{"formula": "dissociation of Mo(N(CH₃)₂)* into Mo* and N(CH₃)₂* on Si-terminated Mo₅Si₃(110)", "xc": "rev-vdW-DF2", "Mo-N distance in the transition state (breaking bond) [Å]": 3.36, "magnitude of the transition state's imaginary frequency (rigid slab) [cm-1]": 75, "net Bader charge on the adsorbate in the transition state [e]": -0.67, "zero-point correction to the forward barrier [eV]": -0.01}
{"formula": "reaction Mo((CH3)3CN)2(N(CH3)2)2* → Mo((CH3)3CN)(N(CH3)2)2* + (CH3)3CN* on Mo(110) precovered with 9.1 NH per nm²", "case": "supercell area of 1.75 nm²", "xc": "rev-vdW-DF2", "remark": "the layer rearranges into a higher form than its reference, and a lower one may exist", "Mo-N distance in the transition state (breaking bond) [Å]": 3.35, "magnitude of the transition state's imaginary frequency (rigid slab) [cm-1]": 85, "net Bader charge on the adsorbate in the transition state [e]": -1.61, "zero-point correction to the forward barrier [eV]": 0.14}
{"formula": "reaction Mo((CH3)3CN)2(N(CH3)2)2* + H* → Mo((CH3)3CN)2(N(CH3)2)* + HN(CH3)2* on Si-terminated Mo3Si(110)", "xc": "rev-vdW-DF2", "remark": "a lower path, on which other bonds change too, may exist", "Mo-N distance in the transition state (breaking bond) [Å]": 3.67, "N-H distance in the transition state (forming bond) [Å]": 1.52, "magnitude of the transition state's imaginary frequency (rigid slab) [cm-1]": 1248, "net Bader charge on the adsorbate in the transition state [e]": -1.18, "zero-point correction to the forward barrier [eV]": -0.13}
{"formula": "reaction Mo(N(CH3)2)3(NH3)* → Mo(N(CH3)2)2(NH3)* + N(CH3)2* on Mo/N-terminated β-Mo2N(001)", "xc": "rev-vdW-DF2", "Mo-N distance in the transition state (breaking bond) [Å]": 2.66, "magnitude of the transition state's imaginary frequency (rigid slab) [cm-1]": 63, "net Bader charge on the adsorbate in the transition state [e]": -0.71, "zero-point correction to the forward barrier [eV]": -0.06}
{"formula": "reaction Mo(N(CH3)2)* → Mo* + N(CH3)2* on Si-terminated tetragonal MoSi2(112)", "xc": "rev-vdW-DF2", "remark": "the saddle has no imaginary mode on a rigid slab; the barrier may be too low, as DFT didn't follow the whole path", "Mo-N distance in the transition state (breaking bond) [Å]": 3.93, "net Bader charge on the adsorbate in the transition state [e]": -0.65, "zero-point correction to the forward barrier [eV]": -0.02}